Formula; Symmetry; System; Functional; Remark; Result; experimental value
orthorhombic ordered Ta₀.₅Nb₀.₅Mo; Pmmm, orthorhombic; -2% (010) biaxial strain; MACE-MPA-0 (machine-learned potential); -; lowest optical phonon at the zone centre (negative if imaginary) 151.1 cm⁻¹; -
orthorhombic Al₄NiRu₃; Cmmm, orthorhombic; +0.8% uniaxial deformation along [001]; MACE-MPA-0 (machine-learned potential); -; "energy relative to the unstrained cell 0.763 meV/atom; uniaxial stress, positive in tension 2.260 GPa"; -
tetragonal AlPdSn; P4mm, tetragonal; pressurized to 4 GPa; PBEsol; -; volume 17.3 Å³ per atom; -
hexagonal scandium arsenide; P6₃/mmc, hexagonal; -; r2SCAN; -; "elastic constant C33 204.9 GPa; elastic constant C44 71.30 GPa; Poisson's ratio (Hill average) 0.224; longitudinal speed of sound in a polycrystal 6.061 km/s; transverse speed of sound in a polycrystal 3.616 km/s; elastic Debye temperature 430.5 K"; -
MgV2B6; P6/mmm; -; PET-OMat-S (machine-learned potential); -; volume 8.3 Å³ per atom; -
trigonal Cl₆CsHgTl; P312, trigonal; -; PET-MAD-S 1.6 (machine-learned potential); -; volume 35.5 Å³ per atom; -
Ca2Fe2N3; C2/m; -1.6% uniaxial strain along [010]; PBEsol; -; volume 11.9 Å³ per atom; -
tetragonal CdPbSeTe; P4/nmm, tetragonal; pressurized to 4 GPa; PBEsol+D3(BJ); doubtful: the result may owe much to the strain of another method's geometry; "reflectance at 589 nm 59.22 %; refractive index at 589 nm 5.079; extinction coefficient at 589 nm 3.586"; -
DyCu2Si2; I4/mmm; -1% uniaxial strain along [001]; PBEsol; -; "density of states within about 0.2 eV of the Fermi level 1.624 states/eV per atom; spin polarisation near the Fermi level -83.77 %; largest spin moment on one atom 4.652 μB; energy relative to the unstrained cell 0.960 meV/atom; uniaxial stress, positive in tension -1.656 GPa"; unstrained DyCu2Si2 (I4/mmm): ordered moment 8.3 μB (for Dy)
rhombohedral KNbO3; R3m; +2.25% shear strain between [11-20] and [1-100]; DSH; -; calculated smallest direct gap 5.880 eV; -
Gd4PtHg2Ga; Pmmm; -2.25% uniaxial strain along [010]; SevenNet-l3i5 (machine-learned potential); -; lowest optical phonon at the zone centre (negative if imaginary) 14.01 cm⁻¹; -
monoclinic LaMnP₂Ru; C2, monoclinic; -; HSE06; doubtful: it includes the strain energy of another functional's geometry; energy of formation -0.75 eV per atom; -
hexagonal CrFe₃; P6₃/mmc, hexagonal; -; MACE-MPA-0 (machine-learned potential); -; "elastic constant C44 32.27 GPa; Poisson's ratio (Hill average) 0.259; longitudinal speed of sound in a polycrystal 4.474 km/s; transverse speed of sound in a polycrystal 2.552 km/s; elastic Debye temperature 381.3 K"; -
orthorhombic B₄FePd₃; Pmm2, orthorhombic; -; MACE-MPA-0 (machine-learned potential); -; "shear modulus (Hill average) 73.24 GPa; Young's modulus (Hill average) 197.7 GPa; Poisson's ratio (Hill average) 0.350; longitudinal speed of sound in a polycrystal 6.015 km/s; transverse speed of sound in a polycrystal 2.892 km/s; elastic Debye temperature 450.6 K"; -
Pd5Cu3; P4/mmm; -; GAM; -; energy of formation -0.11 eV per atom; -
triclinic C₃H₅N₉; P1̄, triclinic; pressurized to 1.5 GPa; HSE06+D3; -; "lattice constant a 4.825 Å; lattice constant b 5.784 Å; lattice constant c 11.60 Å; density 1.809 g/cm³; mean distance to the nearest neighbour 1.186 Å; shortest distance from H to its first shell of neighbours 1.016 Å"; -